Calculated properties

At the HSE06+D3(BJ) level, TaMo3S8 (Imm2) shows a density of states within about 0.4 eV of the Fermi level of 0.181 states/eV per atom. At the r2SCAN level, SrGeF6 (Fm-3m) shows a formation energy of -3.30 eV per atom. According to GLLB-SC, CaGa4O7 (C2/c) has a mean electron effective mass of 0.42 electron masses. According to EV93, La2AgAs2O (C2/m) has a calculated smallest direct gap of 0.163 eV. At the PBEsol+DMFT level, NbMo2CrN2 (P4mm) (+2% biaxial strain in the (001) plane) shows a largest lasting moment of a d shell in the paramagnet of 2.517 μB and a largest instantaneous moment of a d shell of 2.973 μB. According to rev-vdW-DF2, AsCl5 (C2/m) has a volume of 26.3 Å³ per atom. At the rVV10 level, BiAs7S12 (Pm) (-0.8% biaxial strain in the (010) plane) shows a volume of 22.9 Å³ per atom. At the HSE06 level, Mg2AlSi2 (Immm) (-0.8% uniaxial strain along [010]) shows a volume of 18.0 Å³ per atom. At the r2SCAN level, Co2WGe3 (P-4m2) shows a volume of 14.6 Å³ per atom. At the rev-vdW-DF2 level, Hf2SnS4Se2 (P3m1) (at 0.5 GPa) shows a calculated smallest direct gap of 1.139 eV. According to AM05, PbZn4S2Te3 (Cm) has a calculated band gap of 1.52 eV. At the PBEsol level, CuW8 (I4/mmm) shows a volume of 15.4 Å³ per atom. According to HSE06+D3, C4H8N2O2Se (P-1) has a longest distance from C to its first shell of neighbours of 1.394 Å. At the PBEsol level, VMn3Se6 (R-3) (-1.6% biaxial strain in the (0001) plane) shows a volume of 17.5 Å³ per atom. According to SevenNet-l3i5 (machine-learned potential), ZrCu8 (I4/mmm) has a lowest optical phonon at the zone centre (negative if imaginary) of 84.92 cm⁻¹. At the r2SCAN level, La2Mo2C3 (C2/m) (+3% biaxial strain in the (100) plane) shows a calculated band gap of 0.00 eV.